Crystal  Space group  Case  Method  Computed bandgap energy [eV]
MgZnS$_2$  No. 29  -  r²SCANh  4.1
NiCoSnO$_5$  No. 9  -  r²SCAN+U+rVV10  0.5
Cu$_3$GaO$_6$  No. 206  -  r2SCAN  0.4
FePd$_5$As  No. 123  -  r2SCAN  0.0
Cs$_{14}$(Te$_3$)(PO$_4$)$_4$  No. 1  -  an optimally tuned hybrid with spin-orbit coupling  2.6
Ti3VMn2C  Fd-3m  no spin  r2SCAN  0.0
Y$_2$CoNi$_9$  No. 51  -  r2SCAN  0.0
Co$_6$InN$_3$  No. 65  -  r2SCAN  0.0